CaCrRh2 (P4/mmm) by r2SCAN meta-GGA → formation energy per atom -0.14 eV atom⁻¹
Ag2 La1 O4 (I4₁/a, no. 88), +1.5% biaxial strain in the (001) plane by PET-MAD-S 1.6+D3(BJ) (machine-learned potential) → volume 13.8 Å³/atom